| Crystal | Case | Functional | Remark | Result |
|---|---|---|---|---|
| the reaction Ti(N(CH3)2)(NH)* + H* → Ti(NH)* + HN(CH3)2* on N/Ti-terminated TiN(100) | - | r2SCAN+rVV10//rev-vdW-DF2 | this method puts whole depositions too far uphill | reaction energy with each species adsorbed separately 1.23 eV |
| aqueous cleavage of the Si-Si bond of Si(BH3⁻)(SiH3)(OH)-SiH3 (a cluster model of silicon with boron) by water | 3 additional explicit water molecules, pure water, direct pathway without an adduct | B3LYP-D4/C-PCM | this method missed its lab check | free energy rise between the two structures that determine the ωB97M-V barrier (25 °C) 122.8 kJ/mol |
| CHCHCHC adsorbed on Mo(110) | - | RPBE//rev-vdW-DF2 | the same calculation in rev-vdW-DF2 missed its lab check | formation energy referenced to gas-phase CH4 and H2 4.00 eV |
| hydroxylated m-ZrO2(-111) with 4.5 bridging OH/nm² | reaction O-H* + Ru(tmm)(CO)3 → O-Ru(CO)3(tmm·H)* (Ru(tmm)(CO)3 = tricarbonyl(trimethylenemethane)ruthenium) at a full inhibitor layer of bis(dimethylamino)dimethylsilane (bound by SiMe2(NMe2)2 + H* → SiC4H12N* + C2H7N; 2.3 per nm²), lateral cell area 1.33 nm², under 10 Pa of gas | transition-state theory on ωB97M-V//r2SCAN+rVV10 | not checked against measurements; from a constrained structure, not a true saddle; other bonds change too; the final products' energy is unknown; the reference layer relaxed to a lower form; with estimated vibrations | log10 of the site-normalized net reaction rate in s⁻¹ at 150 °C, with competing channels neglected -51.0; log10 of the site-normalized net reaction rate in s⁻¹ at 250 °C, with competing channels neglected -41.3; log10 of the site-normalized net reaction rate in s⁻¹ at 350 °C, with competing channels neglected -34.7 |